1. amorphous In-Ga-O with In:Ga = 2:1, O atom (bonded to 3 In at 2.03 to 2.12 Å), defect-free, quenched sample 4: LAK on r²SCAN geometries (remark: such values missed their lab check; a learned potential made the glass) ¹⁷O QCC (C_Q) 5.07 MHz
2. amorphous Ga-Zn-O with Ga:Zn = 2:1, O atom (bonded to 2 Ga and 1 Zn; 2.78 Å from the defect) at an O vacancy holding one H (charge +1; as H on metal; the missing O was bonded to 2 Ga and 1 Zn; nearest metals Ga at 1.7 Å, Zn at 2.0 Å, Ga at 2.5 Å, Zn at 2.9 Å and Ga at 3.1 Å): HSE06 on r²SCAN geometries (remark: such values missed their lab check; a learned potential made the glass; includes a lasting rearrangement of the glass) ¹⁷O QCC (C_Q) 5.34 MHz
3. amorphous phase of In-Ga-Zn-O with 2:1:3 cation stoichiometry, O atom (bonded to 2 In and 2 Ga; 3.49 Å from the defect) at an O vacancy holding one H (charge -1; as H on metal; the missing O was bonded to 2 In, 1 Ga and 1 Zn; nearest metals In at 1.8 Å, In at 2.2 Å, Ga at 2.4 Å, Zn at 2.8 Å and Zn at 3.4 Å): r2SCAN meta-GGA (remark: such values missed their lab check; a learned potential made the glass; it may ionize in a larger cell; metals trap two of the electrons, and in HSE06 such forms are almost never as stable as charge +1; includes a lasting rearrangement of the glass) ¹⁷O QCC (C_Q) -1.48 MHz, quadrupole asymmetry parameter η 0.86
4. amorphous In-Ga-O with In:Ga = 3:1, O atom (bonded to 4 In; 2.27 Å from the defect) at an O vacancy (charge +2; the missing O was bonded to 3 In and 1 Ga; nearest metals In at 1.9 Å, In at 2.2 Å, Ga at 2.4 Å, In at 2.6 Å and In at 3.3 Å): HSE06 on r²SCAN geometries (remark: such values missed their lab check; a learned potential made the glass) ¹⁷O QCC (C_Q) 4.66 MHz
5. amorphous phase of In-Ga-Zn-O with 5:1:6 cation stoichiometry, O atom (bonded to 1 In, 1 Ga and 2 Zn at 1.86 to 2.18 Å), defect-free, quenched sample 5: r²SCAN with semicore states (remark: such values missed their lab check; a learned potential made the glass) ¹⁷O QCC (C_Q) 3.18 MHz
6. amorphous In-Ga-Zn oxide (In:Ga:Zn = 2:1:1), O atom (bonded to 2 In and 2 Zn at 1.89 to 2.33 Å), defect-free, quenched sample 8: LAK on r²SCAN geometries (remark: such values missed their lab check; a learned potential made the glass) ¹⁷O QCC (C_Q) 3.33 MHz
7. amorphous phase of In-Ga-Zn-O with 2:1:2 cation stoichiometry, O atom (bonded to 1 Ga and 2 Zn; to 1 In, 1 Ga and 2 Zn without the defect; 2.59 Å from the defect) at interstitial H (charge -1; as a hydroxyl; nearest metals In at 2.6 Å, In at 2.6 Å, Zn at 2.8 Å, In at 2.9 Å and Zn at 3.1 Å): LAK on r²SCAN geometries (remark: such values missed their lab check; a learned potential made the glass; it may ionize in a larger cell; metals trap two of the electrons, and in HSE06 such forms are almost never as stable as charge +1) ¹⁷O QCC (C_Q) -3.02 MHz
8. amorphous Ga-Zn oxide (Ga:Zn = 5:1), O atom (bonded to 3 Ga; 3.21 Å from the defect) (the lower in coupling of 2 such) at an O vacancy (charge 0; the missing O was bonded to 3 Ga; nearest metals Ga at 1.6 Å, Ga at 1.6 Å, Ga at 2.9 Å, Zn at 3.7 Å and Ga at 3.7 Å): LAK on r²SCAN geometries (remark: such values missed their lab check; a learned potential made the glass) ¹⁷O QCC (C_Q) 4.29 MHz
9. amorphous InGaZnO4 (cooled at 3 K/ps), O atom (bonded to 2 In and 1 Ga; 2.89 Å from the defect) at an O vacancy holding one H (charge +1; as H on metal; the missing O was bonded to 2 In and 2 Zn; nearest metals Zn at 1.9 Å, In at 2.0 Å, Zn at 2.3 Å, In at 2.4 Å and Ga at 3.4 Å): HSE06 on r²SCAN geometries (remark: such values missed their lab check; a learned potential made the glass) ¹⁷O QCC (C_Q) 3.46 MHz
10. amorphous-phase In₂O₃, O atom (bonded to 4 In; 3.43 Å from the defect) at interstitial H (charge +1; as a hydroxyl; nearest metals In at 2.5 Å, In at 2.6 Å, In at 2.6 Å, In at 3.0 Å and In at 3.4 Å): HSE06 on r²SCAN geometries (remark: such values missed their lab check; a learned potential made the glass) ¹⁷O QCC (C_Q) 1.26 MHz
11. amorphous-phase Ga₂O₃, O atom (bonded to 3 Ga; 3.65 Å from the defect) at an O vacancy (charge 0; the missing O was bonded to 3 Ga; nearest metals Ga at 1.7 Å, Ga at 1.7 Å, Ga at 2.1 Å, Ga at 3.1 Å and Ga at 3.2 Å): r2SCAN meta-GGA (remark: such values missed their lab check; a learned potential made the glass) ¹⁷O QCC (C_Q) 4.77 MHz, quadrupole asymmetry parameter η 0.47
12. amorphous In-Ga-Zn oxide (In:Ga:Zn = 4:1:1), O atom (bonded to 2 In and 1 Zn; 3.07 Å from the defect) at an O vacancy holding one H (charge -1; as H on metal; the missing O was bonded to 3 In and 1 Zn; nearest metals In at 1.9 Å, Zn at 2.2 Å, In at 2.3 Å, In at 2.5 Å and Ga at 3.2 Å): HSE06 on r²SCAN geometries (remark: such values missed their lab check; a learned potential made the glass; it may ionize in a larger cell; metals trap two of the electrons, and in HSE06 such forms are almost never as stable as charge +1) ¹⁷O QCC (C_Q) 5.71 MHz
13. amorphous In-Ga-O with In:Ga = 1:2, O atom (bonded to 3 In; 3.08 Å from the defect) at an O vacancy holding one H (charge +1; as H on metal; the missing O was bonded to 1 In and 2 Ga; nearest metals Ga at 1.7 Å, In at 2.2 Å, Ga at 2.4 Å, In at 3.2 Å and Ga at 3.6 Å): r2SCAN meta-GGA (remark: such values missed their lab check; a learned potential made the glass) ¹⁷O QCC (C_Q) 3.99 MHz, quadrupole asymmetry parameter η 0.12
14. amorphous phase of In-Ga-Zn-O with 3:2:1 cation stoichiometry, O atom (bonded to 2 In, 1 Ga and 2 Zn at 1.97 to 2.62 Å), defect-free, quenched sample 6: LAK on r²SCAN geometries (remark: such values missed their lab check; a learned potential made the glass) ¹⁷O QCC (C_Q) 2.64 MHz
15. amorphous phase of In-Ga-Zn-O with 1:2:1 cation stoichiometry, O atom (bonded to 2 In and 2 Ga; 3.36 Å from the defect) at an O vacancy with one H 3.9 Å away (charge -1; as H on metal; the missing O was bonded to 1 In and 2 Ga; the metals nearest to the vacant site are In at 1.4 Å, Ga at 1.7 Å, Zn at 2.2 Å, Ga at 2.8 Å and Zn at 3.6 Å): LAK on r²SCAN geometries (remark: such values missed their lab check; a learned potential made the glass; metals trap two of the electrons, and in HSE06 such forms are almost never as stable as charge +1) ¹⁷O QCC (C_Q) 2.20 MHz
16. amorphous In-Zn-O with In:Zn = 1:5, O atom (bonded to 2 In and 2 Zn at 1.95 to 2.25 Å), defect-free, quenched sample 6: r²SCAN with semicore states (remark: such values missed their lab check; a learned potential made the glass; the sign means little, as η is near 1) ¹⁷O QCC (C_Q) -2.17 MHz